First-principles data

copper zirconium sulfide (Cu2ZrS3) [C2/m], (001) slab, d_slab = 19.2 Å by HSE -> computed minimum direct energy gap 1.442 eV
LaNiSiN [P4/nmm], (100) surface, 3.8 Å film by GGA-PBEsol -> work function φ 3.07 eV
Y2LuScO6 [P-6m2], (11-20) surface, 5.4 Å film by r2SCAN+D3(BJ)-ATM -> electron affinity 1.54 eV
NbWCo4 [P-3m1], Pd substituting for Co (site 1 of 3), 1 in 24 by WC -> DOS within ~0.4 eV of EF 1.470 states/eV per atom
NbPt3 [I4/mmm], neutral Nb vacancy, 36-atom cell, Pt-rich by BEEF-vdW (remark: doubtful: it includes the strain energy of another functional's geometry) -> formation enthalpy 0.45 eV
As1 La2 Te1 (10-10) [R-3m], d_slab = 11.4 Å by HSE -> work function φ 3.32 eV
L12 VRh3, vanadium-site Co (Co_V), 1/8 substitution by SevenNet-0 (machine-learned potential) -> energy of substitution 1.67 eV
strontium iridium nitride (Sr2IrN2) [I4/mmm], neutral Ir vacancy (VIr), 25-atom cell, chemical potentials of the pure elements by r²SCAN -> formation enthalpy 1.86 eV
CsGaSe2 [C2/c], (100) surface, 10.5 Å film by HSE -> computed minimum direct energy gap 3.023 eV
Np-Co compound NpCo2 [Fd-3m], Co-site Au (AuCo), 1/16 substitution by MACE-MPA-0 (machine-learned potential) -> energy of substitution 0.37 eV
As3 Ga5 N2 [C2] by HSE -> computed largest energy gap near the Fermi level 1.061 eV, computed gap between the highest occupied and lowest unoccupied levels 1.061 eV
stannite Cu2CdSnSe4 [I-42m], Sc substituting for Cu, 1 in 10 by GGA-PBEsol -> energy of substitution -1.55 eV
C5 Nb1 Si4 [I-4m2], neutral Si-on-Nb antisite defect (SiNb), 50-atom simulation cell by GFN1-xTB (tight binding) (remark: doubtful: the cells may differ in a second way, such as a distortion that only some of them made, so their differences needn't come from the stated change) -> DOS within ~0.4 eV of EF 0.260 states/eV per atom
C2 Si1 W1 [R3m] by HSE (remark: doubtful: it includes the strain energy of another functional's geometry) -> heat of formation 0.26 eV atom⁻¹
C40 CrSi2 [P6222], Te substituting for Cr, 4.17% Te by HSE -> computed largest energy gap near the Fermi level 0.648 eV, computed gap between the highest occupied and lowest unoccupied levels 0.648 eV [expt.: undoped CrSi2 (C40, P6222): band gap = 0.35 eV (single crystal)]
As1 Ga6 Sb5 [R3], Ga-site Si (SiGa) (site 4 of 4), 1/12 substitution by HSE (remark: doubtful: it includes the strain energy of another functional's geometry) -> energy of substitution 1.60 eV